| compound | space group | method | result | experiment |
|---|---|---|---|---|
| antiperovskite Fe3PdN | - | r²SCAN | incompressibility 206 GPa | - |
| Ru3Ir | P6_3/mmc | r²SCAN | incompressibility 349 GPa | - |
| CaMnO3 | Pnma | SCAN | largest atomic magnetic moment 2.32 Bohr magnetons; magnetisation μ0M 0.00 T; energy change from FM to the most stable non-FM ordering -50 meV per magnetic atom | ordered moment 2.7 μB (perovskite, for Mn, 97% of Mn as Mn4+) |
| Sr2Ti2AsF5 | P21 | r²SCAN+U | E_form -3.17 eV/atom | - |